First-principles data

Al5HfRh2 [Cm, monoclinic]; r²SCAN; volumetric mass density 6.907 g cm⁻³; average nearest-neighbour interatomic distance 2.559 Å; unit-cell edge length a 18.90 Å; lattice parameter b 3.007 Å; unit-cell edge length c 4.399 Å; angle between the a and c axes of the conventional cell 93.47 deg
GaO6Sc3 [R3, rhombohedral]; HSE; theoretical E_gap 6.14 eV
CdNRhSr2 [P4/mmm, tetragonal], -1% uniaxial strain along [001]; SevenNet-l3i5 (machine-learned potential); E_strain 0.751 meV/atom; uniaxial stress (tension positive) -1.037 GPa
InNa4S8ScY2 [C2/m, monoclinic], +2% biaxial strain in the (100) plane; HSE; onset energy of strong light absorption (abs. coeff. 10/μm) 3.495 eV; reflectance R at λ = 589 nm 17.60 %; refractive index n (λ = 589 nm) 2.445; absorption index k at 589 nm 0.003; refractive index n (λ = 193 nm) 2.623; absorption index k at 193 nm 1.307